First-principles data

compound, case, method, remark, distance from the attacked Si to the molecule's O [Å]
Si30C10O55H30 model of organosilicate glass (SiCOH) with a methyl-to-silicon ratio of 1:3, "reaction Si-CH3 + CH3OH → Si-OCH3 + CH4 of one molecule with one Si-CH3 bond, at one 1.83 Å bond picked as typical, with the attacked Si bonded to O at 1.61, O at 1.63, O at 1.65 and C at 1.83 Å, and the leaving C to 3 H and 1 Si at angles of 110°, 111° and 112° to the bond, in the product", r2SCAN+rVV10, the glass is a bond-switching model, 1.61